Computed values

According to LAK ΔSCF on r2SCAN geometries, an In atom (with a share of the trapped electrons; neighbours O at 2.15, 2.16, 2.19 and 2.20 Å; nearest metal Ga at 2.92 Å; 4.7 Å from the defect) at an O vacancy holding one H (charge -1; as H on metal; the missing O was bonded to 2 Ga and 1 Zn; nearest metals Ga at 1.9 Å, Zn at 2.5 Å, Ga at 2.9 Å, Ga at 3.1 Å and In at 3.6 Å) in amorphous InGaZnO4 (remark: not checked against measurements; a learned potential made the glass; metals trap two of the electrons, and in HSE06 such forms are almost never as stable as charge +1; includes a lasting rearrangement of the glass; without the cell's charged background, about 0.2 eV higher per unit of positive charge) has a core-electron binding energy shift ΔCEBE of In 3d from the In mean in the defect-free film of -0.18 eV.